Q: What does GGA-PBEsol give for IrRu₅CrTi (Amm2) (under 12 GPa pressure)?
A: The minimum optical phonon frequency ω$_{min}$ at the Γ point (imaginary modes negative) is 116.1 cm⁻¹.

Task: estimate the GGA-PBEsol result for PtIrNi$_2$Si$_2$ (P3m1, no. 156).
Answer: ΔH$_f$ -0.53 eV/atom